Computed values

Q: What does r²SCAN+rVV10 give for a surface F atom (bonded to 2 Hf; 3.1 Å below the adsorbate-free surface's top heavy atom) beside intact adsorbed SiMe3(OMe) on fluorinated monoclinic HfO2(-111) surface (18.3 F/nm²) (coverage 0.76 per nm²) (remark: the surface is metastable, as it has a lower form; a bond of the surface opens)?
A: The min. F-Hf bond distance is 2.05 Å and the maximum F–Hf bond length is 2.08 Å.

Task: estimate the r²SCAN+rVV10 result for a gain peak (mostly the O-H stretch of OH bonded to Hf; the lower in wavenumber of 2 such) in the infrared difference spectrum (after less before, reacting groups only, field normal to the surface, 20 cm-1 line width) of the step O-Hf(NEtMe)(OH)2* + H2O → O-Hf(OH)3* + HNEtMe (earlier: Hf(NEtMe)4 binds at O-H and loses NEtMe as HNEtMe, then H2O replaces the grafted group's NEtMe with OH, releasing HNEtMe (twice)) on Q³ α-cristobalite SiO2(101) surface (4.9 SiOH nm⁻²) (1.6 nm² cell) (remark: such values missed their lab check in r2SCAN+rVV10; the product may have lower forms).
Answer: harmonic normal-mode frequency 3804 cm-1

Task: estimate the r²SCAN molecular dynamics result for the recoil ejection of H from the surface of AlN(0001), with OH on three in four of the top Al atoms and H2O on the rest (kick along the outward normal to the H atom, which has 1 H-O bond to the surface and is outermost, 1.00 nm² cell at 0 K, one trajectory after a recoil of 6.205 eV).
Answer: normal component of the H kinetic energy after 1.64 fs 4.32 eV, normal component of the H kinetic energy after 3.81 fs 1.59 eV, normal component of the H kinetic energy after 8.42 fs 0.33 eV, normal component of the H kinetic energy after 15.3 fs 0.28 eV, normal component of the H kinetic energy after 21.46 fs 0.28 eV and normal component of the H kinetic energy after 28.45 fs 0.26 eV

Q: What does DD-PBE0 on HSE06 geometries give for a complex of an O-site vacancy and substitutional La on the Al site in alpha-Al2O3 (charge -1, spin 1/2, about C1 symmetry)?
A: The total spin population on the Al atoms is 0.41 electrons, the total spin population on the La atoms is 0.34 electrons and the total spin population on the O atoms is 0.25 electrons.

Q: What does r2SCAN give for N at the coincidence-site interface joining Cu(001) to TiN(001) (most stable site, one solute atom per 0.83 nm², matched at 13:9 surface cells, rotated by 33.7°, TiN strained by 1.5% and 1.5%) (remark: an idealized interface, with no sites tried inside the TiN)?
A: The solute-to-nearest-Ti distance for the N solute is 1.90 Å, the solute-to-nearest-Cu distance for the N solute is 1.97 Å, the Bader charge of the nitrogen solute is -1.39 e and the atomic volume of the N solute (Voronoi) is 8.1 Å³.

Task: estimate the r²SCAN-D4//ωB97X-D3(BJ) result for the gas-phase abstraction reaction of F atoms with RhH(CO)4 to give Rh(CO)4 and HF (remark: the same calculation in ωB97M-V missed its lab check on activation energies).
Answer: activation enthalpy ΔH‡ at 298 K for the doublet pathway from isolated reactants -123.6 kJ mol⁻¹

Q: What does rev-vdW-DF2 give for an ordered monolayer of the phosphonic acid C10H6F17O3P (R-PO(OH)2 → RPO3H* + ½ H2, R = 1H,1H,2H,2H-perfluorodecyl) on uncoated NiAl(110) substrate (2.47 molecules per nm², 2 per cell) (remark: this kind of calculation missed its lab check; such tilts were far too large)?
A: The average angle between the molecular tails and the surface normal is 51 °.

Q: What does r²SCAN+rVV10 give for the band of the skeletal bend at N bonded to two C and two Ir (mixed with the antisymmetric Ir-N stretch of N bonded to two C and two Ir; skeletal bend at Ir bonded to 9 Ir and N; the lower in wavenumber of 2 such; one mode per cell) at the reacting site after the step SiMe3* → SiMe2* + Me* (earlier: SiMe3(NMe2) dissociates at its bond to NMe2) on pristine Ir(111) (1.0 nm² cell) (remark: such values missed their lab check in r2SCAN+rVV10; the product may have lower forms)?
A: The harmonic normal-mode frequency is 437 cm-1 and the harmonic frequency ω of the deuterated analog (D for H) is 388 cm-1.

Task: estimate the HSE06 ΔSCF on r²SCAN geometries result for La on Zr's site next to interstitial H in HfZrO4 [Pc] (polar orthorhombic phase, Hf and Zr in alternate (001) planes, charge -2, atom: Zr with 7 O at 2.10 to 2.34 Å and 1 H at 2.12 Å, 2.1 Å from the defect) (remark: such values missed their lab check, which had only other elements).
Answer: Zr 3d core-electron binding energy shift (ΔCEBE) relative to the pristine lattice -0.41 eV

Q: What does r²SCAN with HSE06 band edges give for vanadium (V, which isn't a vacancy) on Dy's site in Dy2O3 [Ia-3] (on the 24d site with 6 O neighbours at a mean 2.28 Å) (remark: this method missed its lab check)?
A: The highest stable defect charge state is 2 e and the lowest stable defect charge state is -1 e.

Task: estimate the LAK on r²SCAN geometries result for an O atom (bonded to 3 In and 1 Ga; 3.14 Å from the defect) at an O vacancy with one H 2.5 Å away (charge -1; as H on metal; the missing O was bonded to 3 In; the metals nearest to the vacant site are In at 1.6 Å, In at 1.9 Å, In at 2.2 Å, Ga at 3.2 Å and In at 3.5 Å) in amorphous In-Ga oxide (In:Ga = 1:1) (remark: such values missed their lab check; a learned potential made the glass; metals trap two of the electrons, and in HSE06 such forms are almost never as stable as charge +1).
Answer: ¹⁷O QCC (C_Q) 3.07 MHz